Computed values

compound, symmetry, system, theory, remark, result
CeO, Fm-3m, "(001) surface, 9.8 Å film", MACE-MPA-0 (machine-learned potential), -, surface energy σ 0.92 J m⁻²
Zr₃Fe₂Cu, "P4/mmm, #123", -, r²SCAN, -, "near-Fermi-level density of states (DOS, window half-width ≈ 0.2 eV) 0.551 states/eV per atom"
Y₅Sn₃, "P6₃/mcm, #193", "La replacing Y (LaY) (15-fold site), 1 out of 20", r²SCAN, -, "near-Fermi-level density of states (DOS, window half-width ≈ 0.4 eV) 0.605 states/eV per atom"
HfB₂, -, "thin film exposing the (101̄1) face, t ≈ 15 Å, outermost Hf atoms replaced with Zr", HSE12s, -, "near-Fermi-level density of states (DOS, window half-width ≈ 0.2 eV) 0.145 states/eV per atom"
Tl₂Te, "P3̄m1, #164", -, HSE06, -, computed VBM–CBM gap 0.42 eV
Ba3Sr2In4, P-3m1, "(10-11) surface, 4.6 Å film", PBEsol, "doubtful: the average over energy may be far from the value at the Fermi level itself, and can even change the other way", "near-Fermi-level density of states (DOS, window half-width ≈ 0.2 eV) 0.939 states/eV per atom"
ordered Ga₀.₇₅Al₀.₂₅P₀.₅Sb₀.₅(112̄0) surface, "P3m1, #156", 4.1 Å thick layer, r²SCAN, -, VBM depth below vacuum 5.60 eV
Ca₃Zn₂Si₄(010) surface, "C2/m, #12", 4.1 Å thick layer, LDA, -, "near-Fermi-level density of states (DOS, window half-width ≈ 0.2 eV) 0.629 states/eV per atom"